{"compound": "Fe3Pd4RuSc8", "space_group": "I4/mmm", "method": "r2SCAN", "energy of mixing ΔE_mix (reference states: Sc2RuPd and Sc2FePd, both in space group P4/mmm) [meV/atom]": 2.754}
{"compound": "Sc4FeRuPd2", "space_group": "P4/mmm", "method": "RPA@r²SCAN", "energy of mixing ΔE_mix (reference states: Sc2RuPd and Sc2FePd, both in space group P4/mmm) [meV/atom]": 17.53}